Computed values

At the the Bethe-Salpeter equation (on r²SCAN's bands) level, TlThF5 (P-1) (gap: HSE06) shows an E$_{b}$^BSE (lowest singlet exciton) of 1.204 eV, a first bright exciton energy above S$_{1}$ of 0.000 meV, a first bright exciton's total oscillator strength of 3.32 per nm³, an oscillator strength of the first bright exciton along its strongest polarization direction of 9.9 per nm³ and an E(S$_{1}$) − E(T$_{1}$) of 632.2 meV.
According to the Bethe-Salpeter equation (on r²SCAN's bands), Na2C2O4 (P-1) has an E$_{b}$^BSE (lowest singlet exciton) of 3.784 eV, a first bright exciton energy above S$_{1}$ of 2571 meV, an E(first non-dark singlet) − E(S$_{1}$) of 151 meV, a first bright exciton's total oscillator strength of 0.14 per nm³, an oscillator strength of the first bright exciton along its strongest polarization direction of 0.4 per nm³ and an E(S$_{1}$) − E(T$_{1}$) of 447.2 meV.
At the the Bethe-Salpeter equation (on r²SCAN's bands) level, K$_{3}$AcBr$_{6}$ (potassium actinium bromide) (R$\bar{3}$) shows an E$_{b}$^BSE (lowest singlet exciton) of 1.670 eV, a first bright exciton energy above S$_{1}$ of 192 meV, a first bright exciton's total oscillator strength of 0.22 per nm³, an oscillator strength of the first bright exciton along its strongest polarization direction of 0.3 per nm³ and an E(S$_{1}$) − E(T$_{1}$) of 223.4 meV.
At the the Bethe-Salpeter equation (on r²SCAN's bands) level, AlO$_{4}$P (I$\bar{4}$) (gap: HSE06) shows an E$_{b}$^BSE (lowest singlet exciton) of 1.515 eV and a first bright exciton energy above S$_{1}$ of 1375 meV.
At the the Bethe-Salpeter equation (on r²SCAN's bands) level, Na$_{2}$TaNbO$_{6}$ (sodium tantalum niobium oxide) (R3) (gap: HSE06) shows an E$_{b}$^BSE (lowest singlet exciton) of 1.635 eV, a first bright exciton energy above S$_{1}$ of 132 meV, a first bright exciton's total oscillator strength of 0.65 per nm³, an oscillator strength of the first bright exciton along its strongest polarization direction of 1.0 per nm³ and an E(S$_{1}$) − E(T$_{1}$) of 228.9 meV.
At the the Bethe-Salpeter equation (on r²SCAN's bands) level, Br$_{2}$Pt$_{2}$Se (I$\bar{4}$m2) (gap: HSE06) shows an E$_{b}$^BSE (lowest singlet exciton) of 0.337 eV, a first bright exciton energy above S$_{1}$ of 0.000 meV, a first bright exciton's total oscillator strength of 0.29 per nm³, an oscillator strength of the first bright exciton along its strongest polarization direction of 0.4 per nm³ and an E(S$_{1}$) − E(T$_{1}$) of 90.1 meV.
At the the Bethe-Salpeter equation (on r²SCAN's bands) level, Cl$_{3}$IW (Immm) shows an E$_{b}$^BSE (lowest singlet exciton) of 1.086 eV, an E(first non-dark singlet) − E(S$_{1}$) of 135 meV and an E(S$_{1}$) − E(T$_{1}$) of 226.2 meV.
At the the Bethe-Salpeter equation (on r²SCAN's bands) level, LiCaAlF$_{6}$ (lithium calcium aluminum fluoride) (R3) shows an E$_{b}$^BSE (lowest singlet exciton) of 1.795 eV, a first bright exciton energy above S$_{1}$ of 0.000 meV, a first bright exciton's total oscillator strength of 0.50 per nm³, an oscillator strength of the first bright exciton along its strongest polarization direction of 0.8 per nm³ and an E(S$_{1}$) − E(T$_{1}$) of 182.9 meV.